HISS run on MgLaPd2Al (100) [P4/nmm], 12.8 Å thick film finished: work function = 3.48 eV
DFT-PBEsol run on La8RuIrPt2 [P2/m], Ga substituting for Pt, 1 in 8 finished: density of electronic states g(E) within roughly 0.4 eV on either side of the Fermi level = 1.042 states/eV per atom
PET-OMat-S (machine-learned potential) run on IrCo2NiGa4 (11-20) [R-3m], 8.2 Å thick film finished: E_surf = 1.11 J/m^2
HSE12s+SOC run on La2PtPd2 [Immm], (001) surface, 12.1 Å film (remark: doubtful: it includes the strain energy of another functional's geometry) finished: E_surf = 1.39 J/m^2
DFT-PBEsol run on Sc4CoCu3 (110) [P4/mmm], 4.5 Å thick film finished: magnetization M = 0.00 μ_B/atom
DFT-PBEsol run on HfZrRuCo [F-43m] finished: lowest Γ-point phonon frequency excluding acoustic modes (imaginary reported as negative) = 161.4 cm⁻¹
DFT (LDA) run on ordered Sc0.4In0.6N [R3m] finished: m_e* = 0.16 m_0
DFT-PBEsol run on ordered Ga1.5Al1.5BP4 [R3m], silicon on the gallium site (site 2 of 3), x_Si = 16.7% (remark: doubtful) finished: total spin magnetic moment of the cell = 0.213 Bohr magnetons, maximum atom-resolved spin moment = 0.014 Bohr magnetons
PET-OMAD-S (machine-learned potential) run on ordered Sc0.5In0.5N [Pmc21] finished: compression modulus = 136 GPa
OFR2 run on NiAl4 [I4/mmm], neutral nickel vacancy defect, 45-atom host supercell (remark: doubtful) finished: density of electronic states g(E) within roughly 0.4 eV on either side of the Fermi level = 0.380 states/eV per atom
DFT (r2SCAN) run on InAuCuBi [P3m1], neutral interstitial carbon, 36-atom host supercell finished: maximum host-atom displacement = 0.731 Å
PBEsol+SOC run on LiRh4GaO8 [F-43m], neutral rhodium-on-gallium antisite defect, 56-atom host supercell finished: total spin magnetic moment of the cell = 2.003 Bohr magnetons, maximum atom-resolved spin moment = 1.441 Bohr magnetons, magnitude of the largest atomic orbital magnetic moment = 0.214 Bohr magnetons
PET-OMAD-S+D3(BJ) (machine-learned potential) run on ordered RbKAgAs0.25P0.75 [Cm] finished: VRH shear modulus G = 15.03 GPa, VRH-averaged elastic modulus E = 38.19 GPa, maximum phonon frequency at Γ (simulation cell) = 310.9 cm⁻¹, ΔH_mix relative to RbKAgP (P21/m) and RbKAgAs (P21/m) = 0.904 meV/atom, polycrystalline Poisson's ratio ν (Hill average) = 0.270, polycrystalline longitudinal sound velocity = 3.362 km s⁻¹
DFT (r2SCAN) run on SrIrCuZn (11-20) [R3m], 6.4 Å thick film finished: density of electronic states g(E) within roughly 0.2 eV on either side of the Fermi level = 0.487 states/eV per atom
DFT (r2SCAN) run on MgAc2O4 [I4/mmm] finished: E_form = -3.41 eV per atom
DFT (r2SCAN) run on Zr4NbPd3 (110) [P4/mmm], 12.0 Å thick film finished: work function = 3.87 eV